First-principles data

Q: What does optB88-vdW//rev-vdW-DF2 give for HCN adsorbed on the nitrogen-terminated (10-11) face of epsilon-phase TaN (remark: the same calculation in rev-vdW-DF2 missed its lab check on binding energies)?
A: The G_ads (harmonic), 10 Pa, 200 °C is -1.97 eV, the G_ads (harmonic), 10 Pa, 300 °C is -1.71 eV and the G_ads (harmonic), 10 Pa, 400 °C is -1.45 eV.

Q: What does r2SCAN+rVV10//rev-vdW-DF2 give for adsorbed SiBrCl3 on Si-terminated Mo3Si(110) (remark: the same calculation in rev-vdW-DF2 missed its lab check on binding energies; an adsorbed state has a lower form, perhaps behind a barrier)?
A: The G_ads (harmonic), 10 Pa, 200 °C is 0.71 eV, the G_ads (harmonic), 10 Pa, 300 °C is 0.96 eV and the G_ads (harmonic), 10 Pa, 400 °C is 1.20 eV.

Task: estimate the optB88-vdW//rev-vdW-DF2 result for Al(CH3)3 adsorbed on Ni(111) (remark: the same calculation in rev-vdW-DF2 missed its lab check on binding energies; some starts fell apart, so it may be short-lived).
Answer: G_ads (harmonic), 10 Pa, 200 °C -0.11 eV, G_ads (harmonic), 10 Pa, 300 °C 0.16 eV and G_ads (harmonic), 10 Pa, 400 °C 0.43 eV

Q: What does optB88-vdW//rev-vdW-DF2 give for SiH3I on Ni-terminated δ-Ni2Si(100), axes b < a < c (remark: the same calculation in rev-vdW-DF2 missed its lab check on binding energies)?
A: The G_ads (harmonic), 10 Pa, 200 °C is -0.88 eV, the G_ads (harmonic), 10 Pa, 300 °C is -0.62 eV and the G_ads (harmonic), 10 Pa, 400 °C is -0.36 eV.

Task: estimate the optB88-vdW//rev-vdW-DF2 result for SiCl2F2 adsorbed on Si-terminated CoSi2(111) (remark: the same calculation in rev-vdW-DF2 missed its lab check on binding energies).
Answer: G_ads (harmonic), 10 Pa, 200 °C 0.79 eV, G_ads (harmonic), 10 Pa, 300 °C 1.02 eV and G_ads (harmonic), 10 Pa, 400 °C 1.26 eV

Task: estimate the rev-vdW-DF2 result for SiBr4 adsorbed on C54-TiSi2(111) with Si termination (remark: this method missed its lab check on binding energies).
Answer: G_ads (harmonic), 10 Pa, 200 °C 0.80 eV, G_ads (harmonic), 10 Pa, 300 °C 1.05 eV and G_ads (harmonic), 10 Pa, 400 °C 1.30 eV

Task: estimate the optB88-vdW//rev-vdW-DF2 result for CH3Cl/Rh(211) (remark: the same calculation in rev-vdW-DF2 missed its lab check on binding energies).
Answer: G_ads (harmonic), 10 Pa, 200 °C 0.22 eV, G_ads (harmonic), 10 Pa, 300 °C 0.44 eV and G_ads (harmonic), 10 Pa, 400 °C 0.65 eV

Task: estimate the rev-vdW-DF2 result for adsorbed AlCl2F on Al-terminated Al3Ti(110) (remark: this method missed its lab check on binding energies).
Answer: G_ads (harmonic), 10 Pa, 200 °C -0.83 eV, G_ads (harmonic), 10 Pa, 300 °C -0.57 eV and G_ads (harmonic), 10 Pa, 400 °C -0.31 eV

Task: estimate the RPBE//rev-vdW-DF2 result for MeCpH adsorbed on Si-terminated PtSi(011) (axes b < a < c) (MeCpH: 1-methylcyclopentadiene) (remark: the same calculation in rev-vdW-DF2 missed its lab check on binding energies).
Answer: G_ads (harmonic), 10 Pa, 200 °C 0.47 eV, G_ads (harmonic), 10 Pa, 300 °C 0.76 eV and G_ads (harmonic), 10 Pa, 400 °C 1.06 eV

Task: estimate the optB88-vdW//rev-vdW-DF2 result for AlH2(N(CH3)2) adsorbed on Al-terminated γ-TiAl(110) (remark: the same calculation in rev-vdW-DF2 missed its lab check on binding energies).
Answer: G_ads (harmonic), 10 Pa, 200 °C -0.86 eV, G_ads (harmonic), 10 Pa, 300 °C -0.58 eV and G_ads (harmonic), 10 Pa, 400 °C -0.30 eV

Task: estimate the rev-vdW-DF2 result for adsorbed CH3NH2 on Si-terminated NbSi2(10-12) (remark: this method missed its lab check on binding energies; the surface itself rearranges).
Answer: G_ads (harmonic), 10 Pa, 200 °C 0.25 eV, G_ads (harmonic), 10 Pa, 300 °C 0.50 eV and G_ads (harmonic), 10 Pa, 400 °C 0.75 eV

Q: What does RPBE//rev-vdW-DF2 give for AlH2Cp adsorbed on Al/Sc-terminated Al3Sc(111) (remark: the same calculation in rev-vdW-DF2 missed its lab check on binding energies; some starts fell apart, so it may be short-lived)?
A: The G_ads (harmonic), 10 Pa, 200 °C is 0.60 eV, the G_ads (harmonic), 10 Pa, 300 °C is 0.87 eV and the G_ads (harmonic), 10 Pa, 400 °C is 1.14 eV.

Task: estimate the optB88-vdW//rev-vdW-DF2 result for SiHF3 on Si-terminated MnP-type RhSi(011), axes b < a < c (remark: the same calculation in rev-vdW-DF2 missed its lab check on binding energies).
Answer: G_ads (harmonic), 10 Pa, 200 °C 0.78 eV, G_ads (harmonic), 10 Pa, 300 °C 0.99 eV and G_ads (harmonic), 10 Pa, 400 °C 1.20 eV

Task: estimate the rev-vdW-DF2 result for SiF2/Ru(0001) (remark: this method missed its lab check on binding energies).
Answer: G_ads (harmonic), 10 Pa, 200 °C -1.49 eV, G_ads (harmonic), 10 Pa, 300 °C -1.24 eV and G_ads (harmonic), 10 Pa, 400 °C -0.99 eV

Task: estimate the r2SCAN+rVV10//rev-vdW-DF2 result for HF/W(110) (remark: the same calculation in rev-vdW-DF2 missed its lab check on binding energies).
Answer: G_ads (harmonic), 10 Pa, 200 °C 0.53 eV, G_ads (harmonic), 10 Pa, 300 °C 0.73 eV and G_ads (harmonic), 10 Pa, 400 °C 0.92 eV

Task: estimate the optB88-vdW//rev-vdW-DF2 result for CH3I adsorbed on Mo/N-terminated β-Mo2N(001) (remark: the same calculation in rev-vdW-DF2 missed its lab check on binding energies).
Answer: G_ads (harmonic), 10 Pa, 200 °C -0.06 eV, G_ads (harmonic), 10 Pa, 300 °C 0.16 eV and G_ads (harmonic), 10 Pa, 400 °C 0.37 eV